{"compound": "free-standing (110) slab of nonpolar orthorhombic (Pbcn) HfO2 with 4 cation layers", "system": "indexed with a = 4.9 Å, b = 5.7 Å, c = 5.2 Å, no adsorbates", "method": "r2SCAN+rVV10", "remark": "not checked against measurements", "mean bond length in cation plane 1 from each surface, averaged over both sides [Å]": 2.054, "mean bond length in cation plane 2 from each surface, averaged over both sides [Å]": 2.079}
{"compound": "unsupported 12-cation-layer (011) slab cleaved from ferroelectric o-ZrO2 (Pca21)", "system": "c-axis polarization, per 38 Å² cell: 1 extra OH⁻ on the positive side, 1 extra H⁺ on the negative side", "method": "r2SCAN+rVV10", "remark": "not checked against measurements", "layer-averaged bond length for cation layer 1 (layer 1 at the positive polar face) [Å]": 2.092, "layer-averaged bond length for cation layer 2 (layer 1 at the positive polar face) [Å]": 2.142, "layer-averaged bond length for cation layer 3 (layer 1 at the positive polar face) [Å]": 2.152, "layer-averaged bond length for cation layer 4 (layer 1 at the positive polar face) [Å]": 2.149, "layer-averaged bond length for cation layer 5 (layer 1 at the positive polar face) [Å]": 2.149, "layer-averaged bond length for cation layer 6 (layer 1 at the positive polar face) [Å]": 2.148}
{"compound": "freestanding Hf0.5Zr0.5O2 membrane with (101) faces and 5 cation layers, derived from the tetragonal P42/nmc polymorph", "system": "indexed with a = 3.6 Å, b = 3.6 Å, c = 5.2 Å, Hf and Zr on alternating planes, each surface with 4 NH in place of O per 45 Å²", "method": "r2SCAN+rVV10", "remark": "not checked against measurements; sensitive to the arrangement of H", "mean cation–anion bond length in cation layer 1 (numbered from the higher-vacuum-level side) [Å]": 2.216, "mean cation–anion bond length in cation layer 2 (numbered from the higher-vacuum-level side) [Å]": 2.160, "mean cation–anion bond length in cation layer 3 (numbered from the higher-vacuum-level side) [Å]": 2.147, "mean cation–anion bond length in cation layer 4 (numbered from the higher-vacuum-level side) [Å]": 2.146, "mean cation–anion bond length in cation layer 5 (numbered from the higher-vacuum-level side) [Å]": 2.138}